[v2-sregTM] Na3AsS4 in #217: CBM effective mass = 0.62 m0
[r²SCAN] Ga2B2N3P in R3m: CBM effective mass = 0.27 m0
[GGA-PBEsol] Ag2ZnSiO4 in #7, +1.6% biaxial strain in the (001) plane: CBM effective mass = 0.30 m0
[vdW-DF] CaMgMo2N6 in #1, +1% biaxial strain in the (010) plane: CBM effective mass = 0.76 m0
[r²SCAN] PbTaNO2 in #123 (remark: doubtful): CBM effective mass = 0.48 m0
[N12] Sr2BiSbO6 in #148, at 4 GPa: CBM effective mass = 0.49 m0
[r²SCAN] PbCdSnS3 in P3m1: CBM effective mass = 0.27 m0
[HSE] NaBaHgBi in #216, +1.5% biaxial strain in the (111) plane, other dimensions held (remark: doubtful): CBM effective mass = 0.34 m0
[HSE] double perovskite NaBa2O6I: CBM effective mass = 0.48 m0
[WC] SnBi4S7 in Cm, -3% uniaxial strain along [100]: CBM effective mass = 0.22 m0
[GGA-PBEsol] In2Ga5N7 in R3m (remark: doubtful: the gap is so narrow that the bands may be inverted): CBM effective mass = 0.07 m0
[TASK] chalcopyrite CuGaTe2, +3% uniaxial strain along [100]: CBM effective mass = 0.11 m0
[TASK] Ca3TeO6 in #148: CBM effective mass = 0.77 m0
[SG4] RbY2TlSe4 in #187, +1% biaxial strain in the (11-20) plane (remark: doubtful): CBM effective mass = 0.65 m0
[GGA-PBEsol] In2Si2O7 in Fd-3m, +1.8% shear strain between [001] and [110]: CBM effective mass = 0.27 m0
[r²SCAN+D3(BJ)] C4H9NO4Se in Pc, +1.6% biaxial strain in the (001) plane, other dimensions held: CBM effective mass = 2.43 m0
[SCAN] SnGe4SiN8 in #82: CBM effective mass = 0.22 m0
[GGA-PBEsol] zinc-blende BeS in #216, -1% biaxial strain in the (001) plane: CBM effective mass = 0.36 m0
[GGA-PBEsol] CaSn2Te3 in P-3m1, +2% biaxial strain in the (0001) plane, other dimensions held: CBM effective mass = 0.16 m0
[HSE06+D3(BJ)] C12H6Te6 in #15: CBM effective mass = 1.46 m0
[r²SCAN] K3NaCl8F4 in I4/mmm: CBM effective mass = 0.57 m0
[LAK] orthorhombic MgSiN2 in #33: CBM effective mass = 0.37 m0
[r²SCAN+D3(BJ)-ATM] C18H16N2O4 in P-1, at 3 GPa (remark: doubtful): CBM effective mass = 2.63 m0
[rVV10] Ne in #229: CBM effective mass = 0.77 m0; vs experiment: Ne (solid, Fm-3m): electron mass 0.5 m_e (from Wannier series of methyl iodide impurity, impurity absorption spectra)